Q: What does DFT-r2SCAN give for hexagonal Ir$_{6}$Sn$_{5}$Bi intermetallic (space group P$\bar{6}$2m, No. 189)?
A: The theoretical band gap is 0.00 eV.

Q: What does DFT-r2SCAN give for Os2GaGe2 (space group P-4c2)?
A: The density is 12.70 g/cm³, the energy above competing phases is 137 meV/atom, the cohesive energy is 5.35 eV/atom and the states at Fermi level is 0.79 per eV per atom.

Task: estimate the r2SCAN, harmonic result for Ba4P2O (space group Cmce) (element: Ba).
Answer: lowest optical phonon at Γ (negative if imaginary) by r2SCAN -17 cm⁻¹, highest phonon at Γ without the LO shift by r2SCAN 386 cm⁻¹, lowest phonon among the waves that double the cell (negative if imaginary) by r2SCAN -20 cm⁻¹, most imaginary phonon (negative, or 0 if there is none) by r2SCAN -20 cm⁻¹ and top of the phonon spectrum by r2SCAN 387 cm⁻¹

Task: estimate the DFT-PBEsol result for tetragonal scandium titanium nitride ScTi$_{4}$N$_{4}$ (space group I4/m, No. 87).
Answer: bulk modulus 229 GPa